{"compound": "Li5H3(OH)2", "space_group": "I4/mmm", "method": "r²SCAN+D4", "formation energy [eV/atom]": -1.0}
{"compound": "CuTaCl6", "space_group": "R-3", "method": "r2SCAN", "formation energy [eV/atom]": -1.3}
{"compound": "TlCuO", "space_group": "P21/m", "method": "HSE06", "formation energy [eV/atom]": -0.5}
{"compound": "NaBe4P3", "space_group": "Amm2", "method": "r²SCAN+rVV10", "formation energy [eV/atom]": -0.4}
{"compound": "LiLuOF2", "space_group": "Cmcm", "method": "r2SCAN", "formation energy [eV/atom]": -3.7}
{"compound": "SrS2", "space_group": "I4/mcm", "method": "HSE06", "formation energy [eV/atom]": -1.5}
{"compound": "EuCl5", "space_group": "Cmmm", "method": "r²SCAN+rVV10", "formation energy [eV/atom]": -1.6}
{"compound": "K2BaMgPt", "space_group": "P4/nmm", "method": "PBEsol", "formation energy [eV/atom]": -0.4}
{"compound": "FePd2Cu", "space_group": "I4/mmm", "method": "PBE", "formation energy [eV/atom]": -0.1}
{"compound": "Sr3Hg11Te2", "space_group": "R-3m", "method": "r²SCAN+rVV10", "formation energy [eV/atom]": -0.6}
{"compound": "Li2GeF6", "space_group": "P42/mnm", "method": "r2SCAN", "formation energy [eV/atom]": -3.0}
{"compound": "Ti2NH", "space_group": "P3m1", "method": "r2SCAN", "formation energy [eV/atom]": -1.3}